Simulation summary

Q: What does HISS give for V_O near the a-ZrO2/a-SiO2 interface (z = 4.1 Å into a-SiO2 (z = 0 at interface 2), bonding neighbors: 2 Si) (remark: one site in one model; not converged with the cell's size; the same calculation in HSE06 missed its lab check)?
A: The Fermi level above the amorphous ZrO2 VBM at which charge states +2 and 0 have equal formation energy is 2.73 eV.

Q: What does optB88-vdW//rev-vdW-DF2 give for Co(tmeda)Cl2* + SiI3* → Co(tmeda)Cl* + SiClI3* on Co/Si-terminated CoSi2(110) (tmeda: tetramethylethylenediamine) (remark: this method puts whole depositions too far uphill)?
A: The reaction energy relative to isolated adsorbed species, without coadsorbate interactions is 0.45 eV.

Task: estimate the HSE06 on r²SCAN geometries result for an O atom (bonded to 1 In and 2 Ga; 3.91 Å from the defect) at interstitial H (charge +1; as a hydroxyl; nearest metals Zn at 2.3 Å, Ga at 2.6 Å, In at 2.6 Å, In at 2.7 Å and Ga at 2.9 Å) in amorphous indium gallium zinc oxide with an atomic ratio of In:Ga:Zn = 2:3:1 (remark: such values missed their lab check; a learned potential made the glass).
Answer: ¹⁷O C_Q 6.21 MHz

Task: estimate the HSE06 on r²SCAN geometries result for an H atom (of a hydroxyl; nearest O at 0.995 and 1.73 Å; its O has Zn at 2.05 Å (which has 5 O), In at 2.15 Å (5 O), In at 2.21 Å (5 O)) at interstitial H (charge -1; as a hydroxyl; nearest metals In at 2.5 Å, In at 2.5 Å, Zn at 2.5 Å, In at 2.6 Å and In at 2.7 Å) in amorphous In-Ga-Zn oxide (In:Ga:Zn = 5:1:3) (remark: such values missed their lab check, which had only other elements; a learned potential made the glass; it may ionize in a larger cell; metals trap two of the electrons, and in HSE06 such forms are almost never as stable as charge +1; includes a lasting rearrangement of the glass).
Answer: nuclear quadrupole coupling constant C_Q of ²H 0.200 MHz and electric field gradient asymmetry parameter 0.04

Q: What does B3LYP-D4/C-PCM give for the intermediate in the aqueous oxidation of the Ge-Si bond of GeH(SiH3)(OH)-SiH3 (a cluster model of SiGe) by peracetic acid with HF (3 further explicit waters, etchant at 1 mol/L, its parts already together, multistep oxidation; at this point: with the bond whole)?
A: The germanium–silicon separation along the bond to the leaving group is 2.415 Å.

Task: estimate the r²SCAN+rVV10 result for the reaction Zn-O + H2 → Zn-H + H-O of one molecule with one Zn-O bond in ZnSnO3 with an amorphous structure (at one 2 Å bond picked for a low transition state, with the attacked Zn bonded to 4 O, and the leaving O to 1 Zn and 2 Sn at angles of 102° and 117° to the bond, with the molecule beside it, before it reacts) (remark: a learned potential made the glass; other bonds change too).
Answer: q_Bader(attacked Zn) 1.30 e, leaving O Bader charge -1.32 e, Bader charge on the attacking H atom of the molecule 0.13 e and transferred-H Bader charge -0.10 e

Task: estimate the DD-PBE0 on HSE06 geometries result for the Al-F pair (AlSi–FC) in 4H-SiC (4H polytype, charge +1, spin 1/2, on the hexagonal site of Si and the quasi-cubic site of C, about Cs symmetry, nucleus: Si with 4 C at 1.87 to 1.89 Å, 3.08 Å from the atom with the most spin) (remark: this charge is never the stable one; the isotropic part lacks core polarization).
Answer: ²⁹Si a_iso -25.5 MHz and ²⁹Si dipolar hyperfine coupling T (A∥ = a_iso + 2T) -0.67 MHz

Task: estimate the harmonic transition-state theory on r²SCAN+rVV10//rev-vdW-DF2 result for the reaction Hf(NH2)Br2* → HfBr2* + NH2* on Hf/N-terminated HfN(100) (remark: the same calculation in rev-vdW-DF2 missed its lab check on barriers).
Answer: log10 of the forward rate coefficient in s⁻¹ at 200 °C 1.3, log10 of the forward rate coefficient in s⁻¹ at 300 °C 3.3, log10 of the forward rate coefficient in s⁻¹ at 400 °C 4.8 and log10 of the reverse rate coefficient in s⁻¹ per surface site at 300 °C, for unit coverages of the reacting species 8.4

Q: What does r²SCAN+rVV10 give for the reaction NH3(g) → NH2* + H* (dissociative adsorption; NH2 goes to the Ga atom and H to the N atom) at two bonded surface atoms (bare Ga and bare N) on clean GaN(10-10) with one Si atom substituted at the nearest same-type surface site not bonded to the reaction site (1.32 nm² surface cell) (remark: this method missed its lab check on barriers)?
A: The ΔE‡ measured from the infinitely separated reactants is -0.87 eV and the ΔE‡_rev is 1.24 eV.

Task: estimate the GGA-PBEsol result for the band of the symmetric Si-C stretch of CH3 bonded to Si (one mode per cell) at the reacting site after the step SiMe3(NMe2) → SiMe3* + NMe2* on pristine m-ZrO2(-111) surface (cell area 1.3 nm²) (remark: the product may have lower forms).
Answer: average interatomic distance in the bonds that stretch 1.872 Å

Task: estimate the GGA-PBEsol result for randomly placed Mo atoms on Si sites in MoSi2 (I4/mmm) (12.2 per 100 lattice sites, i.e. 18% of the Si sublattice, ferromagnetic initialization) (remark: run without spin, though such a defect may be magnetic; a cell changed shape, which a film might not allow; relaxed without spin).
Answer: approximate relative contribution of molybdenum to the PDOS at E_F 91 % and approximate relative contribution of silicon to the PDOS at E_F 9 %

Task: estimate the DD-r²SCAN result for the C-Sc pair (CO–ScHf) in ferroelectric orthorhombic HfO2 (lowest-energy configuration for each charge state) (remark: the supercell may bias an open shell's anisotropy; not checked against measurements).
Answer: change in formation energy per unit tensile biaxial strain in the (001) plane for charge state +2 with the Fermi level at the valence band maximum -102 meV/% and strain coefficient of the formation energy for uniaxial stress along [100], tension positive, charge state q = +2, E_F = VBM -17 meV/%